Computed values

We ran r²SCAN+rVV10 on CdZn3STe3 (R3m, No. 160) and found that its directionally averaged hole effective mass (harmonic mean) is 0.257 m₀.

We ran BLYP on PdNi2Al (P4/mmm, No. 123) and found that its DOS near EF (about ±0.2 eV) is 0.916 states/eV per atom, its mean carrier speed at the Fermi energy is 2.554 10⁵ m/s, its spin polarization around the Fermi energy is -49.60 % and its maximum site-projected spin moment is 0.310 μB.